formula, space group, theory, result
tetragonal GaIn2Mg9, No. 123, r²SCAN, per-atom electron population of the occupied Ga(4p) states 3.6; Ga 4p-band center vs. EF (occupied states) -2.43 eV
monoclinic Cd2CuTl3F9, No. 12, r2SCAN+U, per-atom electron population of the occupied Cd(4d) states 9.9; VBM-referenced center of mass of the occupied Cd 4d partial DOS -5.98 eV; per-atom electron population of the occupied F(2p) states 5.7; VBM-referenced center of mass of the occupied F 2p partial DOS -2.88 eV
monoclinic PuP4O12, No. 12, r2SCAN+U, per-atom electron population of the occupied O(2p) states 5.0; VBM-referenced center of mass of the occupied O 2p partial DOS -3.01 eV
triclinic MgSr6Te8O22, No. 1, r²SCAN, per-atom electron population of the occupied Te(5s) states 1.3; VBM-referenced center of mass of the occupied Te 5s partial DOS -9.30 eV; per-atom electron population of the occupied Te(5p) states 2.1; VBM-referenced center of mass of the occupied Te 5p partial DOS -4.85 eV; per-atom electron population of the occupied O(2p) states 5.1; VBM-referenced center of mass of the occupied O 2p partial DOS -3.41 eV
tetragonal SnYOSe2, No. 129, r2SCAN+rVV10, per-atom electron population of the occupied Y(4d) states 1.3; Y 4d-band center vs. EF (occupied states) -3.55 eV; per-atom electron population of the occupied Sn(5s) states 1.5; Sn 5s-band center vs. EF (occupied states) -6.95 eV; per-atom electron population of the occupied Sn(5p) states 1.6; Sn 5p-band center vs. EF (occupied states) -3.49 eV
Na2UF6, Immm, r2SCAN+U, per-atom electron population of the occupied U(6d) states 1.1; VBM-referenced center of mass of the occupied U 6d partial DOS -5.75 eV; per-atom electron population of the occupied U(5f) states 2.6; VBM-referenced center of mass of the occupied U 5f partial DOS -1.11 eV; per-atom electron population of the occupied F(2p) states 5.5; VBM-referenced center of mass of the occupied F 2p partial DOS -4.66 eV
Sc15C19, P4/mnc, r²SCAN, per-atom electron population of the occupied Sc(3d) states 1.7; Sc 3d-band center vs. EF (occupied states) -2.79 eV; per-atom electron population of the occupied C(2p) states 3.3; C 2p-band center vs. EF (occupied states) -3.86 eV
tetragonal BiCeO2Cl2, No. 99, r2SCAN+U, per-atom electron population of the occupied Bi(6p) states 1.3; VBM-referenced center of mass of the occupied Bi 6p partial DOS -5.27 eV; per-atom electron population of the occupied O(2p) states 4.9; VBM-referenced center of mass of the occupied O 2p partial DOS -4.08 eV; per-atom electron population of the occupied Cl(3p) states 5.5; VBM-referenced center of mass of the occupied Cl 3p partial DOS -3.91 eV
trigonal GaIn6Mg10, No. 162, r²SCAN, per-atom electron population of the occupied Ga(4p) states 2.8; Ga 4p-band center vs. EF (occupied states) -2.52 eV
monoclinic Bi2ErTl3Se6, No. 12, r2SCAN+rVV10, per-atom electron population of the occupied Tl(6s) states 1.9; VBM-referenced center of mass of the occupied Tl 6s partial DOS -4.73 eV; per-atom electron population of the occupied Tl(6p) states 1.0; per-atom electron population of the occupied Er(5d) states 1.8; per-atom electron population of the occupied Bi(6s) states 2.0; VBM-referenced center of mass of the occupied Bi 6s partial DOS -10.44 eV
Ca2Pd6BAs, Pmmn, r²SCAN, per-atom electron population of the occupied Pd(4d) states 9.3; Pd 4d-band center vs. EF (occupied states) -3.10 eV; per-atom electron population of the occupied B(2p) states 2.5; B 2p-band center vs. EF (occupied states) -4.43 eV; per-atom electron population of the occupied As(4s) states 1.6; As 4s-band center vs. EF (occupied states) -11.97 eV
orthorhombic InAg2Mg6, No. 71, r²SCAN, per-atom electron population of the occupied Ag(4d) states 9.9; Ag 4d-band center vs. EF (occupied states) -5.66 eV; per-atom electron population of the occupied In(5s) states 1.7; In 5s-band center vs. EF (occupied states) -5.92 eV; per-atom electron population of the occupied In(5p) states 3.7; In 5p-band center vs. EF (occupied states) -2.64 eV
Gd3BiSn4O14, R-3m, r²SCAN, per-atom electron population of the occupied Gd(5d) states 1.1; VBM-referenced center of mass of the occupied Gd 5d partial DOS -2.60 eV; per-atom electron population of the occupied Gd(4f) states 7.1; VBM-referenced center of mass of the occupied Gd 4f partial DOS -2.61 eV; per-atom electron population of the occupied Bi(6s) states 1.9; VBM-referenced center of mass of the occupied Bi 6s partial DOS -7.82 eV
ScNiSi, Pnma, r²SCAN, per-atom electron population of the occupied Sc(3d) states 1.9; Sc 3d-band center vs. EF (occupied states) -2.32 eV; per-atom electron population of the occupied Ni(3d) states 8.9; Ni 3d-band center vs. EF (occupied states) -2.31 eV; per-atom electron population of the occupied Si(3p) states 3.3; Si 3p-band center vs. EF (occupied states) -3.23 eV
monoclinic C5H12ClNO, No. 14, r2SCAN+rVV10, per-atom electron population of the occupied C(2p) states 2.9; VBM-referenced center of mass of the occupied C 2p partial DOS -4.78 eV; per-atom electron population of the occupied H(1s) states 0.7; VBM-referenced center of mass of the occupied H 1s partial DOS -5.22 eV; per-atom electron population of the occupied O(2p) states 5.0; VBM-referenced center of mass of the occupied O 2p partial DOS -3.44 eV
trigonal WAlAcO6, No. 163, r²SCAN, per-atom electron population of the occupied W(5d) states 3.0; VBM-referenced center of mass of the occupied W 5d partial DOS -4.17 eV; per-atom electron population of the occupied O(2p) states 4.9; VBM-referenced center of mass of the occupied O 2p partial DOS -2.14 eV
monoclinic CrZnBi2O6, No. 8, r2SCAN+U, per-atom electron population of the occupied Bi(6s) states 1.8; VBM-referenced center of mass of the occupied Bi 6s partial DOS -8.96 eV; per-atom electron population of the occupied Bi(6p) states 1.4; VBM-referenced center of mass of the occupied Bi 6p partial DOS -4.08 eV; per-atom electron population of the occupied Zn(3d) states 9.9; VBM-referenced center of mass of the occupied Zn 3d partial DOS -5.14 eV
Sr2Co2P2N, C2/m, r²SCAN, per-atom electron population of the occupied Co(3d) states 7.7; Co 3d-band center vs. EF (occupied states) -2.72 eV; per-atom electron population of the occupied P(3p) states 4.2; P 3p-band center vs. EF (occupied states) -3.58 eV; per-atom electron population of the occupied N(2p) states 4.4; N 2p-band center vs. EF (occupied states) -4.40 eV
monoclinic U2LaO7, No. 11, r2SCAN+U, per-atom electron population of the occupied U(5f) states 2.4; VBM-referenced center of mass of the occupied U 5f partial DOS -2.63 eV; per-atom electron population of the occupied O(2p) states 4.6; VBM-referenced center of mass of the occupied O 2p partial DOS -3.40 eV
BaAlSi, P63/mmc, r²SCAN, per-atom electron population of the occupied Ba(5p) states 6.0; Ba 5p-band center vs. EF (occupied states) -13.76 eV; per-atom electron population of the occupied Al(3p) states 2.5; Al 3p-band center vs. EF (occupied states) -3.01 eV; per-atom electron population of the occupied Si(3p) states 3.5; Si 3p-band center vs. EF (occupied states) -2.66 eV
Ac2ZnFeO6, C2/m, r2SCAN+U, per-atom electron population of the occupied Ac(5f) states 0.4; Ac 5f-band center vs. EF (occupied states) -3.17 eV; per-atom electron population of the occupied O(2p) states 4.9; O 2p-band center vs. EF (occupied states) -2.95 eV
tetragonal PdSc2Ge2, No. 127, r²SCAN, per-atom electron population of the occupied Ge(4p) states 3.1; Ge 4p-band center vs. EF (occupied states) -3.32 eV
tetragonal InZn3Ag4Sr2, No. 115, r²SCAN, per-atom electron population of the occupied In(5p) states 3.0; In 5p-band center vs. EF (occupied states) -2.39 eV
tetragonal Sn2ZnAgCa, No. 119, r²SCAN, per-atom electron population of the occupied Ag(4d) states 9.8; Ag 4d-band center vs. EF (occupied states) -5.43 eV; per-atom electron population of the occupied Zn(3d) states 10; Zn 3d-band center vs. EF (occupied states) -7.83 eV; per-atom electron population of the occupied Sn(5s) states 1.6; Sn 5s-band center vs. EF (occupied states) -7.90 eV